Computed values

the reaction CH3NC(CH3)NCH* → CH2NC(CH3)NCH* + H* on Al/Ru-terminated RuAl(110); optB88-vdW//rev-vdW-DF2 (remark: not checked against measurements); ΔrE for separately adsorbed species: 0.08 eV
4H-SiC(0001), with one H on each top Si atom, etch step (*C)3Si• + PF5(g) → (*C)3SiF + PF4(g) (the dangling bond taking F from PF5), 0.98 nm² cell; transition-state theory on rev-vdW-DF2//r²SCAN+rVV10 (remark: r2SCAN+rVV10 missed its lab check on barriers; on the hexagonally stacked one of this polytype's two terraces; semilocal DFT tends to lower or remove radicals' barriers); log₁₀ of the barrier-crossing rate (s⁻¹ per free site) from the gas phase at 25 °C and 1 Torr: -2.0; log₁₀ of the barrier-crossing rate (s⁻¹ per free site) from the gas phase at 250 °C and 1 Torr: 0.0; log₁₀ of the barrier-crossing rate (s⁻¹ per free site) from the gas phase at 600 °C and 1 Torr: 1.3; common logarithm of the rate coefficient in s⁻¹ for crossing the barrier from the adsorbed state at 25 °C: 5.9; common logarithm of the rate coefficient in s⁻¹ for crossing the barrier from the adsorbed state at 250 °C: 8.8